Within r2SCAN on HSE06 geometries, Zn(Si)-O(i) in c-Si (charge -1, spin 1/2, about Cs symmetry, nucleus: Si with 4 Si at 2.32 to 2.37 Å, 2.32 Å from the atom with the most spin, mean of 2 alike) (remark: the isotropic part lacks core polarization) is found to have an isotropic ²⁹Si hyperfine coupling a of -21.9 MHz and an axial ²⁹Si hyperfine coupling b (A∥ = a + 2b) of -2.81 MHz.